We ran DFT-HSE06 on Sr2La2O5 (C2/c) and found that its theoretical least direct gap is 4.61 eV.